Computed values

With GGA-PBEsol, we obtain for a (10-10)-oriented Ag2In3 surface (space group P-3m1) (8.1 Å thick) a mean NN distance of 2.785 Å, a film thickness (nucleus to nucleus) of 6.440 Å and a smallest interatomic separation of 2.751 Å.
With GGA-PBE, we obtain for ilmenite-type LiTaO3 (space group R-3) a unit-cell edge length a of 5.255 Å, a c of 14.46 Å, a crystallographic density Dx of 6.795 g cm⁻³, a mean NN distance of 1.973 Å and a smallest interatomic separation of 1.926 Å. Measurements on LiTaO3 (R3c) find a density of 7450 kg/m³ (single crystal, trigonal 3m).
With DFT-LDA, we obtain for a (010)-oriented Li2CrO3 surface (space group Cc) (4.2 Å thick) (remark: doubtful: the gap is so narrow that the bands may be crossed or inverted) a computed electronic band gap of 0.04 eV.
With GGA-PBE, we obtain for a (11-20)-oriented RuCoAl4 surface (space group R-3m) (6.1 Å thick) a mean NN distance of 2.436 Å, a film thickness (nucleus to nucleus) of 4.311 Å and a smallest interatomic separation of 2.387 Å.
With GGA-PBEsol, we obtain for Zr2HfTiGe4Si4 (space group C2) an average DOS within approximately ±0.4 eV of the Fermi level of 0.339 states/eV per atom and a ZrTiGe2Si2–ZrHfGe2Si2 mixing energy (C2 endmembers as reference) of 0.209 meV/atom.
With r2SCAN+D3(BJ), we obtain for a two-dimensional crystal of HfSSe (space group P2/m) (1 monolayer) a me* of 0.36 m_0.
Calculations on a (001)-oriented CaC2 surface (space group I4/mmm) (12.7 Å thick) with HSE yield a computed electronic band gap of 2.99 eV.
Calculations on Co4Sb3AsS4 (space group R3) with GGA-PBEsol (remark: doubtful) yield a me* of 0.63 m_0.
With HSE06@PBE, we obtain for a two-dimensional crystal of Sn3S4Se2 (space group C2/m) (2L) an ionization potential of 6.57 eV.
Calculations on BeCo (space group Pm-3m) with GGA-PBEsol yield a net magnetic moment μ of 0.19 μ_B/atom.
With r2SCAN+D3(BJ)-ATM, we obtain for a two-dimensional crystal of CdTeMoO6 (space group P-421m) (1 monolayer) a cleaving energy of 0.48 J/m^2.
With DFT-LDA, we obtain for a (001)-oriented Hf2NbN3 surface (space group Cmcm) (6.7 Å thick) an average DOS within approximately ±0.2 eV of the Fermi level of 0.411 states/eV per atom.
With GGA-PBEsol, we obtain for neutral V_Al (next to 3 N and 1 P) in Al3NP2 (space group P3m1) (cell size N_atoms = 24) (remark: doubtful: the moment doesn't fit the electron count, so bands are partly filled on this k-mesh) a computed largest eigenvalue gap in the neighborhood of the Fermi level of 0.809 eV and a computed electronic gap between occupied and empty levels of 0.000 eV.
With DFT-LDA, we obtain for a (100)-oriented CaC2-type LuC2 surface (space group I4/mmm) (8.8 Å thick) (remark: doubtful: it includes the strain energy of another functional's geometry) a surface energy of 1.61 J/m^2.
With PET-OMAD-S (machine-learned potential), we obtain for ordered In0.25Ga0.5Al0.25P (space group Pm) a maximum zone-centre phonon frequency ω_max of the modelled cell of 420.5 1/cm and a Ga3AlP4–In3AlP4 mixing energy (Amm2 endmembers as reference) of 15.61 meV/atom.
With r²SCAN, we obtain for Lu2TaNbO8 (space group P2) an average nearest-neighbor distance around Ta (CN = 6) of 2.023 Å and an average nearest-neighbor distance around Nb (CN = 6) of 2.029 Å.
With PET-OMat-S (machine-learned potential), we obtain for a (001)-oriented Co4Cu surface (space group Immm) (6.1 Å thick) a surface energy of 2.50 J/m^2.
With PBE+D3, we obtain for a (001)-oriented orthorhombic BaCl2 surface (18.7 Å thick) an electron affinity χ of 1.49 eV.
Calculations on TiRhCu2Al8 (space group P422) with GGA-PBEsol yield an average DOS within approximately ±0.4 eV of the Fermi level of 0.484 states/eV per atom.
With revPBE, we obtain for neutral Al_i in InGaAlP3 (space group P3m1) (pure-element reservoirs, 24-atom supercell) (remark: doubtful: it includes the strain energy of another functional's geometry) a ΔEf of 3.04 eV.
Calculations on the (110) surface of Zr2CN (space group P4/mmm) (4.6 Å film) with GGA-PBEsol yield an average DOS within approximately ±0.2 eV of the Fermi level of 0.348 states/eV per atom.
Calculations on a (11-20)-oriented ordered Ga0.5Al0.5N surface (space group R3m) (9.4 Å thick) with HSE06@PBE yield an ionization potential of 6.58 eV.
Calculations on ordered In0.75Al0.25Sb0.5As0.5 (space group Pmm2) with PBEsol+D3(BJ) yield a computed electronic band gap of 0.00 eV.
With GGA-PBE, we obtain for Pd_Ru (next to 4 Al, 4 Ru and 4 Ti) in Ti2Ru3Al3 (space group P-4m2) (1-in-12 replacement) an average DOS within approximately ±0.4 eV of the Fermi level of 0.649 states/eV per atom.
Calculations on a (100)-oriented CrPAs surface (space group C2/m) (3.6 Å thick) with r²SCAN (remark: doubtful: it includes the strain energy of another functional's geometry) yield a surface energy of 1.19 J/m^2.
Calculations on Sc_Zr in ZrTa2C3 (space group P-3m1) (1-in-4 replacement) with GGA-PBEsol yield an average DOS within approximately ±0.4 eV of the Fermi level of 0.273 states/eV per atom.
With PET-MAD-S 1.6 (machine-learned potential), we obtain for a (101)-oriented SrCu2As2 surface (space group I4/mmm) (11.6 Å thick) a surface energy of 0.71 J/m^2.
Calculations on the (100) surface of TiW2 (space group C2/m) (3.9 Å film) with r²SCAN (remark: doubtful: it includes the strain energy of another functional's geometry) yield a surface energy of 3.04 J/m^2.
Calculations on a two-dimensional crystal of TiSnS4 (space group P2/m) (1 monolayer) with PBE+D3(BJ) yield an ionization potential of 6.34 eV.
Calculations on a (11-20)-oriented ordered In0.5Ga0.5P0.5Sb0.5 surface (space group P3m1) (8.4 Å thick) with GGA-PBEsol yield a computed electronic band gap of 1.10 eV.
With MACE-MPA-0 (machine-learned potential), we obtain for SnGeCSi2 (space group Cm) a bulk modulus K of 72 GPa.
With GGA-PBEsol, we obtain for P substituting for Se (next to 3 Mg and 1 Zn) in MgZnSe2 (space group R3m) (12.5% P) a unit-cell edge length a of 4.044 Å, a c of 20.34 Å, an average distance from the dopant site to its 4 nearest neighbors of 2.440 Å and a ΔV/V (per-atom volumes) of -0.965 %.